- Zr6C2N (C2/m, no. 12): DFT (r2SCAN) ρ_calc 6.37 g/cm^3, ΔE vs. competing phases 49 meV atom⁻¹, cohesive energy of the solid 6.94 eV atom⁻¹, D(EF) 0.74 per eV per atom
- Mg7Hg7ZnTcSe8S8 (Pm, no. 6): r²SCAN+rVV10 ρ_calc 5.44 g/cm^3, cohesive energy of the solid 3.03 eV atom⁻¹, D(EF) 0.022 per eV per atom
- magnesium pyroarsenate (Mg2As2O7) (P21/c, no. 14): DFT (r2SCAN) ρ_calc 4.13 g/cm^3, cohesive energy of the solid 4.66 eV atom⁻¹; vs expt.: Mg2As2O7 (thortveitite type, C2/m): density = 3.982 g/cm³ (directly measured density)
- ScSbS3 (Pnma, no. 62): DFT (r2SCAN) ρ_calc 3.69 g/cm^3, cohesive energy of the solid 4.34 eV atom⁻¹
- RbHfAsS (P21/m): DFT (r2SCAN) ρ_calc 6.00 g/cm^3, cohesive energy of the solid 4.56 eV atom⁻¹
- Pb8Cr7SiO32 (P1, no. 1): DFT (r2SCAN) ρ_calc 6.03 g/cm^3, ΔE vs. competing phases 44 meV atom⁻¹, cohesive energy of the solid 4.72 eV atom⁻¹
- Ta4GeC3 (R-3m): DFT (r2SCAN) ρ_calc 13.73 g/cm^3, ΔE vs. competing phases 27 meV atom⁻¹, cohesive energy of the solid 7.92 eV atom⁻¹, D(EF) 0.39 per eV per atom
- Sr2SnTe4 (Ama2, no. 40): r²SCAN+rVV10 ρ_calc 5.17 g/cm^3, ΔE vs. competing phases 48 meV atom⁻¹, cohesive energy of the solid 3.68 eV atom⁻¹
- NiMn2TiO6 (R3, no. 146): r²SCAN+U ρ_calc 5.17 g/cm^3, ΔE vs. competing phases 86 meV atom⁻¹
- Rh4Ti6N5 (P-3m1, no. 164), spin-restricted: DFT (r2SCAN) ρ_calc 7.59 g/cm^3, cohesive energy of the solid 6.25 eV atom⁻¹, D(EF) 0.637 per eV per atom
- ZnBeS2 (Pca21, no. 29): DFT (r2SCAN) ρ_calc 3.42 g/cm^3, ΔE vs. competing phases 13 meV atom⁻¹, cohesive energy of the solid 3.88 eV atom⁻¹
- GaTa52Se27 (I4, no. 79): r²SCAN+D4 ρ_calc 9.73 g/cm^3, ΔE vs. competing phases 73 meV atom⁻¹, D(EF) 0.63 per eV per atom
- La29As24Te4Se3 (C2/m): r²SCAN+rVV10 ρ_calc 5.87 g/cm^3, ΔE vs. competing phases 34 meV atom⁻¹, cohesive energy of the solid 5.43 eV atom⁻¹, D(EF) 0.08 per eV per atom
- Y3Pt2Ge3 (Cmcm, no. 63): DFT (r2SCAN) ρ_calc 8.90 g/cm^3, ΔE vs. competing phases -3 meV atom⁻¹, cohesive energy of the solid 5.59 eV atom⁻¹, D(EF) 0.24 per eV per atom
- ordered Li4Sr1.5Ca1.5Si2N6 (P2, no. 3): DFT (r2SCAN) ρ_calc 3.40 g/cm^3, ΔE vs. competing phases 13 meV atom⁻¹, cohesive energy of the solid 4.45 eV atom⁻¹
- KIn9As8Te2 (I-4m2, no. 119): r²SCAN+rVV10 ρ_calc 5.40 g/cm^3, cohesive energy of the solid 3.16 eV atom⁻¹
- CaMgTe2 (Fd-3m): r²SCAN+rVV10 ρ_calc 4.59 g/cm^3, ΔE vs. competing phases 34 meV atom⁻¹, cohesive energy of the solid 3.70 eV atom⁻¹
- Ba3V6O17(O2) (P1): DFT (r2SCAN) ρ_calc 3.96 g/cm^3, ΔE vs. competing phases 34 meV atom⁻¹, cohesive energy of the solid 5.86 eV atom⁻¹
- CaHgMo2O8 (I-4, no. 82): DFT (r2SCAN) ρ_calc 5.97 g/cm^3, ΔE vs. competing phases 16 meV atom⁻¹, cohesive energy of the solid 5.19 eV atom⁻¹
- LaAu2Cd9 (I41/amd): DFT (r2SCAN) ρ_calc 9.85 g/cm^3, ΔE vs. competing phases 7 meV atom⁻¹, cohesive energy of the solid 1.98 eV atom⁻¹, D(EF) 0.28 per eV per atom
- LiMg2Pd2 (I4/mmm, no. 139): DFT (r2SCAN) ρ_calc 5.58 g/cm^3, ΔE vs. competing phases 97 meV atom⁻¹, cohesive energy of the solid 3.12 eV atom⁻¹, D(EF) 0.28 per eV per atom
- Nd2Be2O5 (C2/c): DFT (r2SCAN) ρ_calc 6.49 g/cm^3, ΔE vs. competing phases 14 meV atom⁻¹
- Sr4Sb2O (I4mm): DFT (r2SCAN) ρ_calc 4.71 g/cm^3, ΔE vs. competing phases -72 meV atom⁻¹, cohesive energy of the solid 3.97 eV atom⁻¹
- RaHf2N3 (P-3m1, no. 164): DFT (r2SCAN) ρ_calc 11.72 g/cm^3, ΔE vs. competing phases 128 meV atom⁻¹, cohesive energy of the solid 6.25 eV atom⁻¹, D(EF) 0.21 per eV per atom
- YBi2ScO8 (C2/c, no. 15): r²SCAN+rVV10 ρ_calc 7.32 g/cm^3, ΔE vs. competing phases 10 meV atom⁻¹, cohesive energy of the solid 5.28 eV atom⁻¹
- Sr2C13O2 (P321): optB88-vdW ρ_calc 2.88 g/cm^3, ΔE vs. competing phases 97 meV atom⁻¹, D(EF) 0.11 per eV per atom
- Ca4SnAs4 (Cc, no. 9): DFT (r2SCAN) ρ_calc 3.95 g/cm^3, cohesive energy of the solid 3.65 eV atom⁻¹
- Ba3Pt2TiO9 (P63/mmc, no. 194): DFT (r2SCAN) ρ_calc 8.10 g/cm^3, ΔE vs. competing phases -4 meV atom⁻¹, cohesive energy of the solid 5.48 eV atom⁻¹
- ordered Na0.4Li0.6FeO2 (P21/m, no. 11): r²SCAN+U+rVV10 ρ_calc 4.37 g/cm^3, ΔE vs. competing phases 40 meV atom⁻¹
- LiRuAlSi (F-43m, no. 216): DFT (r2SCAN) ρ_calc 5.32 g/cm^3, ΔE vs. competing phases 143 meV atom⁻¹, cohesive energy of the solid 4.47 eV atom⁻¹, D(EF) 0.61 per eV per atom
- PbTa2PS2 (P-6m2, no. 187): DFT (r2SCAN) ρ_calc 9.27 g/cm^3, ΔE vs. competing phases 2 meV atom⁻¹, cohesive energy of the solid 5.69 eV atom⁻¹, D(EF) 0.22 per eV per atom
- tantalum pentoxide (Ta2O5) (Cm, no. 8): DFT (r2SCAN) ρ_calc 8.03 g/cm^3, ΔE vs. competing phases 40 meV atom⁻¹, cohesive energy of the solid 7.35 eV atom⁻¹; vs expt.: Ta2O5 (rhombic): density = 8.2 g/cm³, cohesive energy = 7.1745 eV per atom (0 K)